DFT results

BaI$_2$·2H$_2$O [C2/c] by r2SCAN meta-GGA => maximum polar-mode LO frequency ω$_{LO}$ 3584 cm^-1
In$_3$AsSe$_3$ [Cm] by r2SCAN and r2SCAN+rVV10 => maximum polar-mode LO frequency ω$_{LO}$ 253 cm^-1
CaB2C2 [I4/mcm] by r2SCAN meta-GGA => maximum polar-mode LO frequency ω$_{LO}$ 1272 cm^-1
InSbSe [Cm] by r2SCAN and r2SCAN+rVV10 => maximum polar-mode LO frequency ω$_{LO}$ 215 cm^-1
Ca4GdO(BO3)3 [Cm] by r2SCAN and HSE06 => maximum polar-mode LO frequency ω$_{LO}$ 1363 cm^-1
K$_2$FeP$_2$O$_7$ [P-42$_1$m] by r2SCAN+U and HSE06 => maximum polar-mode LO frequency ω$_{LO}$ 1236 cm^-1
AgScSeS [R3m] by r2SCAN meta-GGA => maximum polar-mode LO frequency ω$_{LO}$ 370 cm^-1
InSiSe$_3$ [C2/m] by r2SCAN and r2SCAN+rVV10 => maximum polar-mode LO frequency ω$_{LO}$ 463 cm^-1
PdZrF$_6$ [R-3] by r2SCAN and HSE06 => maximum polar-mode LO frequency ω$_{LO}$ 639 cm^-1
SrCu$_2$GeS$_4$ [P3$_2$21] by r2SCAN meta-GGA => maximum polar-mode LO frequency ω$_{LO}$ 413 cm^-1
Ca$_3$Al$_2$N$_4$ [P2$_1$/c] by r2SCAN meta-GGA => maximum polar-mode LO frequency ω$_{LO}$ 911 cm^-1
CaBe$_2$As$_2$ [P-3m1] by r2SCAN meta-GGA => maximum polar-mode LO frequency ω$_{LO}$ 501 cm^-1
BaTi2O5 [Pnma] by r2SCAN meta-GGA => maximum polar-mode LO frequency ω$_{LO}$ 912 cm^-1
Hg2As3Br [C2/c] by r2SCAN and r2SCAN+rVV10 => maximum polar-mode LO frequency ω$_{LO}$ 255 cm^-1
MgCdZn$_2$S$_4$ [I-42m] by r2SCAN meta-GGA => maximum polar-mode LO frequency ω$_{LO}$ 401 cm^-1
KY(TeO$_3$)$_2$ [Pnma] by r2SCAN meta-GGA => maximum polar-mode LO frequency ω$_{LO}$ 821 cm^-1
C2H4Ba2F2O6S2 [P21/c] by r2SCAN and r2SCAN+rVV10 => maximum polar-mode LO frequency ω$_{LO}$ 3140 cm^-1
CoVO$_3$ [P-1] by r2SCAN+U and HSE06 => maximum polar-mode LO frequency ω$_{LO}$ 824 cm^-1
AgRuF$_6$ [R-3] by r2SCAN and HSE06 => maximum polar-mode LO frequency ω$_{LO}$ 696 cm^-1
Mg3CdSe4 [P-43m] by r2SCAN and r2SCAN+rVV10 => maximum polar-mode LO frequency ω$_{LO}$ 333 cm^-1
Mg$_4$MnS$_5$ [C2/m] by r2SCAN and HSE06 => maximum polar-mode LO frequency ω$_{LO}$ 394 cm^-1
Sr$_5$(BO$_3$)$_3$F [Pnma] by r2SCAN meta-GGA => maximum polar-mode LO frequency ω$_{LO}$ 1347 cm^-1
YInS3 [Ama2] by r2SCAN and r2SCAN+rVV10 => maximum polar-mode LO frequency ω$_{LO}$ 388 cm^-1
YAsO$_3$ [R3m] by r2SCAN meta-GGA => maximum polar-mode LO frequency ω$_{LO}$ 749 cm^-1
Cs$_2$SiAs$_2$ [Ibam] by r2SCAN and r2SCAN+rVV10 => maximum polar-mode LO frequency ω$_{LO}$ 395 cm^-1
SrIr$_2$O$_6$ [P-31m] by r2SCAN and PBEsol+U => maximum polar-mode LO frequency ω$_{LO}$ 601 cm^-1
Ag$_2$ScInS$_4$ [I-4] by r2SCAN meta-GGA => maximum polar-mode LO frequency ω$_{LO}$ 392 cm^-1
Bi$_3$SbO$_7$ [P-1] by r2SCAN meta-GGA => maximum polar-mode LO frequency ω$_{LO}$ 712 cm^-1
SrCaZnF6 [P-31c] by r2SCAN meta-GGA => maximum polar-mode LO frequency ω$_{LO}$ 471 cm^-1
Au3InTiTe4 [P-43m] by r2SCAN and r2SCAN+rVV10 => maximum polar-mode LO frequency ω$_{LO}$ 264 cm^-1
Ca$_5$Ta$_4$O$_{15}$ [P-3c1] by r2SCAN meta-GGA => maximum polar-mode LO frequency ω$_{LO}$ 881 cm^-1
KVO(PO4) [P212121] by r2SCAN+U and HSE06 => maximum polar-mode LO frequency ω$_{LO}$ 1172 cm^-1